When GeC [R-3m] is calculated with DFT-r2SCAN, the computed band gap is 0.71 eV.
When ordered Mg0.25Cd0.75S [R3m] is calculated with GW (G₀W₀@r²SCAN), the computed band gap is 2.59 eV.
We ran DFT-HSE06 on RhNiCu3Al5 [P4mm] ((100)-plane biaxial strain: +1%) and found that its computed band gap is 0.00 eV.
We ran DFT-r2SCAN on Li5AgS4 [C2/m] and found that its computed band gap is 0.30 eV.